DFT results

With LDA, we obtain for ordered W0.5Mo0.5S1.75Se0.25 (Pm, No. 6) (remark: doubtful) a mean electron effective mass of 0.57 electron masses.
Calculations on a sheet of Sb6SSe4Te4 (Cm) (2 layers) with rVV10 yield a mean electron effective mass of 0.10 electron masses.
Calculations on ordered Cd0.2Hg0.2Zn0.6S (R3m, No. 160) with GGA-PBE yield a mean electron effective mass of 0.14 electron masses.
With GGA-PBEsol, we obtain for InAl5As2P4 (P1, No. 1) (remark: doubtful) a mean electron effective mass of 0.32 electron masses.
Calculations on HgZnCd4Te6 (Pm, No. 6) with r²SCAN yield a mean electron effective mass of 0.07 electron masses.
With r²SCAN, we obtain for a nanosheet of ordered Hf0.5Ti0.5S2 (P2/m, No. 10) (1 layer) (remark: doubtful) a mean electron effective mass of 0.45 electron masses.
Calculations on thorium triselenide (P2_1/m, No. 11) with mBJ yield a mean electron effective mass of 0.50 electron masses.
Calculations on strontium zinc oxysulfide (Cmcm, No. 63) with GGA-PBEsol yield a mean electron effective mass of 0.25 electron masses.
Calculations on InAlSc4YN7 (Cm, No. 8) with GGA-PBEsol yield a mean electron effective mass of 0.36 electron masses.
With r²SCAN+D3(BJ), we obtain for Sn3S2Se4 (C2/m) a mean electron effective mass of 0.36 electron masses.
With LDA, we obtain for InAl5P3As3 (Cm, No. 8) (remark: doubtful) a mean electron effective mass of 0.33 electron masses.
With PBE+D3(BJ), we obtain for ordered GaTe0.25Se0.5S0.25 (P2/m, No. 10) (remark: doubtful) a mean electron effective mass of 0.12 electron masses.
With GGA-PBEsol, we obtain for AlGa2As3 (Pm, No. 6) a mean electron effective mass of 0.05 electron masses.
Calculations on ordered W0.5Mo0.5SSe (Cm, No. 8) with LDA yield a mean electron effective mass of 0.57 electron masses.
With PBE+SOC, we obtain for Zn3SeTe2 (P3m1, No. 156) a mean electron effective mass of 0.08 electron masses.
Calculations on a nanosheet of ZnSn5O6 (Pm, No. 6) (2 layers) with r²SCAN yield a mean electron effective mass of 0.63 electron masses.
With r²SCAN, we obtain for ordered In0.5Ga0.5Se (R3m, No. 160) a mean electron effective mass of 0.11 electron masses.
Calculations on Bi3Fe4Ta4Sb (P-43m, No. 215) with r²SCAN yield a mean electron effective mass of 0.38 electron masses.
With PW91, we obtain for AgCu3Br4 (P-43m, No. 215) a mean electron effective mass of 0.13 electron masses.
With rev-vdW-DF2, we obtain for a nanosheet of orthorhombic germanium monosulfide (4 layers) (remark: doubtful) a mean electron effective mass of 1.65 electron masses.
With mBJ, we obtain for ordered Mg0.75Zn0.25O (Cmmm, No. 65) a mean electron effective mass of 0.39 electron masses.
Calculations on Al2GaAsSb2 (Imm2, No. 44) with GGA-PBEsol (remark: doubtful) yield a mean electron effective mass of 0.15 electron masses.
With GLLB-SC, we obtain for CaTe2 (Pa-3, No. 205) a mean electron effective mass of 1.03 electron masses.
Calculations on a nanosheet of orthorhombic silicon diphosphide (Pbam, No. 55) (2 layers) with LDA yield a mean electron effective mass of 0.25 electron masses.